Calculated properties

Task: estimate the PET-OMat-S (machine-learned potential) result for FeMnP2 [Pmn21].
Answer: Hill-averaged shear modulus GH 118.6 GPa and modulus of elasticity (Hill average) 290.9 GPa

Task: estimate the PET-OMat-S (machine-learned potential) result for Nb3AsP2 [Cm].
Answer: Hill-averaged shear modulus GH 98.60 GPa, modulus of elasticity (Hill average) 249.0 GPa and isotropic Poisson ratio (VRH) 0.263

Task: estimate the MACE-MPA-0 (machine-learned potential) result for Cd4HfSrSb4 [P2/m] (remark: doubtful: it relaxed to a cell whose proportions differ from the given one's by over 8%).
Answer: Hill-averaged shear modulus GH 11.66 GPa, modulus of elasticity (Hill average) 32.02 GPa, highest Gamma-point phonon wavenumber of the calculated cell 135.8 cm⁻¹, isotropic Poisson ratio (VRH) 0.374, aggregate compressional wave velocity VP 2.859 km s⁻¹ and transverse acoustic velocity vT in polycrystalline form 1.283 km s⁻¹

Q: What does MACE-MPA-0 (machine-learned potential) give for Zn3Mg2O5 [Cm]?
A: The Hill-averaged shear modulus GH is 44.03 GPa and the modulus of elasticity (Hill average) is 118.1 GPa.

Q: What does PBEsol give for PbCa2BaO [P4/mmm]?
A: The Hill-averaged shear modulus GH is 32.80 GPa, the modulus of elasticity (Hill average) is 80.23 GPa and the highest Gamma-point phonon wavenumber of the calculated cell is 307.7 cm⁻¹.

Task: estimate the PBE result for ZnO [F-43m].
Answer: Hill-averaged shear modulus GH 40.97 GPa, modulus of elasticity (Hill average) 111.2 GPa, C11 156.4 GPa, C12 115.4 GPa and C44 64.92 GPa
In the lab, ZnO (P63mc) shows a Young's modulus of 119 GPa (ceramic, 298 K, 0.5% porosity). In the lab, ZnO (wurtzite, P63mc) shows a shear modulus of 44 GPa (ceramic).

Task: estimate the PET-OMAD-S (machine-learned potential) result for In4SbAs3 [P-43m].
Answer: Hill-averaged shear modulus GH 24.68 GPa, modulus of elasticity (Hill average) 63.86 GPa, mixing energy relative to InSb and InAs in the F-43m structure 14.29 meV per atom, isotropic Poisson ratio (VRH) 0.294, estimated Vickers hardness (empirical correlation) 3.727 GPa and aggregate compressional wave velocity VP 3.880 km s⁻¹

Q: What does PET-OMat-S (machine-learned potential) give for LuReNiAl [F-43m]?
A: The Hill-averaged shear modulus GH is 40.92 GPa, the modulus of elasticity (Hill average) is 111.1 GPa, the C11 is 170.4 GPa, the C12 is 109.3 GPa, the C44 is 49.80 GPa and the isotropic Poisson ratio (VRH) is 0.357.

Q: What does SevenNet-l3i5+D3(BJ) (machine-learned potential) give for SnSiGe2O8 [Immm]?
A: The Hill-averaged shear modulus GH is 111.7 GPa, the modulus of elasticity (Hill average) is 284.5 GPa, the highest Gamma-point phonon wavenumber of the calculated cell is 861.5 cm⁻¹ and the mixing energy relative to SnGeO4 and SiGeO4 in the Cmmm structure is 48.38 meV per atom.

Q: What does MEAM (force field) give for NiCoFe2 [I-4m2]?
A: The Hill-averaged shear modulus GH is 67.25 GPa, the modulus of elasticity (Hill average) is 181.1 GPa, the C11 is 246.2 GPa, the C12 is 181.2 GPa, the C13 is 167.8 GPa and the C33 is 247.7 GPa.

Task: estimate the PBEsol result for YInSi2O7 [C2].
Answer: Hill-averaged shear modulus GH 58.84 GPa, modulus of elasticity (Hill average) 155.7 GPa, highest Gamma-point phonon wavenumber of the calculated cell 1064 cm⁻¹, mixing energy relative to Y2Si2O7 and In2Si2O7 in the C2/m structure 5.560 meV per atom, isotropic Poisson ratio (VRH) 0.323 and aggregate compressional wave velocity VP 7.072 km s⁻¹

Q: What does PET-OMAD-S (machine-learned potential) give for GaBP2 [R3m]?
A: The Hill-averaged shear modulus GH is 65.88 GPa and the modulus of elasticity (Hill average) is 164.5 GPa.

Task: estimate the PBEsol result for SnMg2SiN4 [Pc].
Answer: Hill-averaged shear modulus GH 76.57 GPa, modulus of elasticity (Hill average) 196.0 GPa and highest Gamma-point phonon wavenumber of the calculated cell 827.1 cm⁻¹

Q: What does PET-OMat-S (machine-learned potential) give for SnGe3Si8 [Cm]?
A: The Hill-averaged shear modulus GH is 49.46 GPa, the modulus of elasticity (Hill average) is 121.2 GPa, the isotropic Poisson ratio (VRH) is 0.226, the estimated Vickers hardness (empirical correlation) is 7.469 GPa, the aggregate compressional wave velocity VP is 6.328 km s⁻¹ and the transverse acoustic velocity vT in polycrystalline form is 3.767 km s⁻¹.

Task: estimate the PET-OMat-S (machine-learned potential) result for Pb4SSe2Te [Pmmm].
Answer: Hill-averaged shear modulus GH 21.60 GPa, modulus of elasticity (Hill average) 55.77 GPa, isotropic Poisson ratio (VRH) 0.291, aggregate compressional wave velocity VP 3.070 km s⁻¹, transverse acoustic velocity vT in polycrystalline form 1.667 km s⁻¹ and ΘD (elastic) 177.0 K

Q: What does MACE-MPA-0 (machine-learned potential) give for In4CdZnS8 [F-43m]?
A: The Hill-averaged shear modulus GH is 24.15 GPa, the modulus of elasticity (Hill average) is 64.71 GPa, the highest Gamma-point phonon wavenumber of the calculated cell is 349.7 cm⁻¹, the mixing energy relative to ZnIn2S4 and CdIn2S4 in the Fd-3m structure is 5.286 meV per atom, the isotropic Poisson ratio (VRH) is 0.340 and the aggregate compressional wave velocity VP is 4.629 km s⁻¹.